CsCl-type NiMn, -3% axial strain in the [111] direction by revPBE -> net magnetic moment 2.22 μB/atom